DFT results

[HSE06 on r2SCAN geometries] amorphous InGaZnO₄ with a low mass density of 5.24 g cm⁻³, O atom (bonded to 2 Ga and 2 Zn; to 2 Ga and 1 Zn without the defect; 2.88 Å from the defect) at an O vacancy (charge 0; the missing O was bonded to 1 In, 1 Ga and 1 Zn; nearest metals In at 1.4 Å, Ga at 1.4 Å, Zn at 2.6 Å, Zn at 3.4 Å and Zn at 3.5 Å) (remark: such values missed their lab check; a learned potential made the glass): C_Q(¹⁷O) = 3.80 MHz